Calculations on Be and Si co-doped wurtzite GaN (25% and 25% of cation sites, respectively) (no applied stress, one SQS realization with cell contents Ga<sub>24</sub>Be<sub>12</sub>Si<sub>12</sub>N<sub>48</sub>) with DFT (LDA) (remark: not checked against measurements) yield a thickness-mode electromechanical coupling coefficient kt² of 1.1 %.

With optB88-vdW//rev-vdW-DF2, we obtain for Al(C<sub>2</sub>H<sub>5</sub>)(CH<sub>3</sub>)(ads) → Al(CH<sub>3</sub>)(ads) + C<sub>2</sub>H<sub>5</sub>(ads) on Al<sub>3</sub>Ta(110) with Al termination (remark: the same calculation in rev-vdW-DF2 missed its lab check; the top lies below the separated reactants or products) an E<sub>a</sub> from the adsorbed reactant of 0.10 eV.

With r2SCAN molecular dynamics, we obtain for one impact of a neutral 5 eV Ar atom on graphite(0001) slab (impact at 60° to the surface normal on a slab at 0 K, incoming line at perpendicular distances of 1.74 and 1.03 Å from two uppermost C atoms) (remark: not checked against measurements; the total energy wasn't well conserved; the error in the total energy is over a tenth of the energy lost; one trajectory, not a mean) a kinetic energy E<sub>k</sub> of Ar after scattering from the surface of 3.79 eV and a percentage of initial kinetic energy retained by the reflected argon of 75.8 %.

With r2SCAN+rVV10, we obtain for the reaction O-H* + (O)2HfCl2* → (O)3HfCl* + HCl (later ligand exchange; following O-H* + HfCl4 → O-HfCl3* + HCl and then O-H* + O-HfCl3* → (O)2HfCl2* + HCl; the grafted Hf is bonded to three O of the surface; one surface proton has also moved) on hydroxylated monoclinic HfO2(001), with 7.6 bridging OH per nm² (1.06 nm² cell) (remark: the saddle may be that of another motion) a ΔZPE‡ of -0.11 eV.

Calculations on the reaction SiPh(OMe)3 → SiPh(OMe)2* + OMe* (SiPh(OMe)3 = trimethoxy(phenyl)silane) on bare W(110) (1.13 nm² cell) with r2SCAN+rVV10 (remark: not checked against measurements) yield an energy change from isolated reactants to adsorbed products, surface annealed of -4.97 eV.

Calculations on the coherent twin boundary with (111) as the twin plane in BAs (space group F-43m, cubic) (ortho-twin, ε<sub>∥</sub> = −2% (biaxial)) with HSE06 on r2SCAN geometries yield an electron potential-energy step across the fault, towards the cation face of -0.024 eV.

With RPBE + defect scattering theory, we obtain for chlorine in an interstitial position (Cl<sub>i</sub>) in Mo<sub>5</sub>Si<sub>3</sub> (space group I4/mcm, tetragonal) (remark: not checked against measurements; a host atom left its site as it relaxed) an average residual resistivity per at.% over crystal directions, dilute limit of 63.4 μΩ cm per at.%.

Calculations on the aqueous cleavage of the Sn-O bond of Sn(CH3)(OH)2-OSn(OH)2CH3 (a cluster model of a tin-oxo resist) by acid hydrolysis with H3O⁺ (3 additional explicit water molecules, 1 M etchant, hydrolysis) with r2SCAN-D4/SMD//B3LYP-D4 (remark: this method missed its lab check; rough, as its top isn't a saddle; the metal has fewer neighbors than in many solids, so may react far more easily than its film; the metal may hold too few waters; ωB97M-V's barriers on metals are below measured ones; forms with a further bridge, which can be much lower, were left out) yield a maximum Gibbs energy rise from the reactants or any minimum to a later transition state at 25 °C of 13.0 kJ mol⁻¹ and a log10 of the Eyring rate constant per bond (s⁻¹) at 25 °C and 1 M etchant of 10.5.